ordered Sn0.5Ge0.5Se0.5Te0.5(11-20) [R3m], 4.2 Å slab by PBEsol -> surface energy 0.3 J/m²
ordered NiGe0.5Si0.5(100) [Pmn21], 5.0 Å slab by MACE-MPA-0 (machine-learned potential) -> surface energy 1.6 J/m²
thortveitite-type indium digermanate(110) [C2/m], 15.7 Å slab by LDA (remark: doubtful: it includes the strain energy of another functional's geometry) -> surface energy 1.2 J/m²
rocksalt niobium(IV) carbide(001), 6.7 Å slab by PBE -> surface energy 1.4 J/m²; vs experimental value: NbC (Fm-3m): mean surface energy = 2.35 J/m²
AlBN2 [Cm], (010) surface, 4.1 Å film by SevenNet-0 (machine-learned potential) -> surface energy 1.8 J/m²
theta-aluminium oxide(100), 11.6 Å slab by RPBE (remark: doubtful: it includes the strain energy of another functional's geometry) -> surface energy 0.4 J/m²; vs experimental value: Al2O3 (phase not stated): mean surface energy = 0.905 J/m² (face)
MoN [I4/mmm], (110) surface, 8.0 Å film by LDA -> surface energy 2.2 J/m²
rhombohedral vanadium trioxide(0001), 4.7 Å slab by PBEsol -> surface energy 1.9 J/m²
AgCl (silver(I) chloride) [P63mc], (10-10) slab, 7.3 Å slab by PBEsol -> surface energy 0.1 J/m²
AuPdZn2 [Fm-3m], (110) surface, 4.4 Å film by PBE -> surface energy 0.9 J/m²
Al2GeNi9(0001) [P-3m1], 12.2 Å slab by PBEsol -> surface energy 2.3 J/m²
ordered In0.25Al0.75N(11-20) [P3m1], 8.0 Å slab by PBEsol -> surface energy 1.8 J/m²
Sb4Se3Te3 [C2/m], (010) surface, 4.1 Å film by PBE -> surface energy 0.1 J/m²
CdO3Sn2(100) [C2/m], 9.1 Å slab by PBE -> surface energy 0.4 J/m²
Mo2W(010) [Fmmm], 11.1 Å slab by PBEsol -> surface energy 3.3 J/m²
Th2SiGe [Pmc21], (010) surface, 11.7 Å film by r2SCAN -> surface energy 1.5 J/m²
marcasite-type RuP2 [Pnnm], (100) surface, 7.7 Å film by PBE+D2 (remark: doubtful: it includes the strain energy of another functional's geometry) -> surface energy 2.9 J/m²
Co2Fe3Ti(100) [Cmmm], 6.0 Å slab by AM05 (remark: doubtful: it includes the strain energy of another functional's geometry) -> surface energy 2.8 J/m²
BaCaZr2O6 [Imm2], (100) surface, 11.8 Å film by PBE (remark: doubtful: the cells may differ in a second way, such as a distortion that only some of them made, so their differences needn't come from the stated change) -> surface energy 0.9 J/m²
OsPtO4 [Cmmm], (010) surface, 9.7 Å film by RPBE -> surface energy 0.8 J/m²
AlIn2N3(100) [Cmc21], 5.1 Å slab by PET-OMat-S (machine-learned potential) -> surface energy 1.5 J/m²
hcp nickel(0001) [P63/mmc], 12.1 Å slab by CHGNet 0.3.0 (machine-learned potential) -> surface energy 1.7 J/m²; vs experimental value: Ni (Fm-3m): mean surface energy = 2.385 J/m² (high temperature, printed temperature unit doubtful)
Ge2SiC [R3m], (11-20) surface, 7.1 Å film by PBE (remark: doubtful: it includes the strain energy of another functional's geometry) -> surface energy 0.9 J/m²
wurtzite beryllia(10-10), 7.0 Å slab by PBEsol -> surface energy 1.5 J/m²